| Formula | Space group | System | Method | Remark | Result |
|---|---|---|---|---|---|
| SbGa3P2As2 | P3m1 | at 4 GPa | r2SCAN meta-GGA | - | min. optical phonon freq. at Γ (imag. as negative) -34.99 cm^-1 |
| Li₂BeS₂ | Ibam, no. 72 | - | GGA-PBEsol | - | formation enthalpy -1.21 eV atom⁻¹ |
| Ir₃PtSn₈ | Pm3̄m, no. 221 | - | GGA-PBEsol | without LO-TO splitting | highest-frequency Γ mode without LO–TO splitting 179 cm^-1 |
| BaCa₂Br₆ | P3̄1m, no. 162 | +2.4% uniaxial strain along [0001] | r2SCAN meta-GGA | - | strain energy 0.847 meV/atom; uniaxial tensile stress (negative in compression) 0.308 GPa |
| ZnScGaSe₂STe | P1, no. 1 | - | r2SCAN meta-GGA | - | highest zone-center phonon frequency of the computed cell 339.9 cm^-1; ΔE_mix vs. P1 ZnScGaSe₃Te and P1 ZnScGaS₃Te 3.624 meV/atom |
| Mg₅TiGa₂ | C222, no. 21 | - | r2SCAN meta-GGA | - | calculated Eg 0.00 eV |
| SrNiRuGe2 | I-4m2 | - | MACE-MPA-0 (machine-learned potential) | without LO-TO splitting | highest-frequency Γ mode without LO–TO splitting 234 cm^-1 |
| TeO3 | P6322 | - | GGA-PBEsol | - | min. optical phonon freq. at Γ (imag. as negative) 185.5 cm^-1; direction-averaged lattice contribution to the thermal conductivity at 300 K 33.60 W m-1 K-1; in-plane (⊥ c) lattice thermal conductivity at 300 K 23.74 W m-1 K-1; κL along the c axis at 300 K 53.33 W m-1 K-1; Tr(κL)/3 at 300 K with zero isotopic mass variance 34.80 W m-1 K-1 |
| CdPb₂Se₃ | P3̄m1, no. 164 | on the lattice of MgPb2Se3 | HSE06 hybrid DFT | - | calculated lowest direct bandgap 1.012 eV |
| Mn₂Ge | P6₃/mmc, no. 194 | - | HSE06 hybrid DFT | - | N(E) within ~0.2 eV of EF 0.613 states/eV per atom; spin polarization near EF -52.81 %; highest spin magnetic moment among all atomic sites 4.261 Bohr magnetons |
| LiNi₃ | Pm3̄m, no. 221 | - | PBEsol+DMFT | - | long-time d-shell moment in the paramagnet (maximum over sites) 0.275 Bohr magnetons; largest unscreened (instantaneous) d-shell local moment 1.004 Bohr magnetons; quasiparticle mass enhancement 2.209 |
| IrCuAl₂ | P4/mmm, no. 123 | - | GGA-PBEsol | - | isotropic aggregate VS 2.901 km/s; θD^el 408.8 K |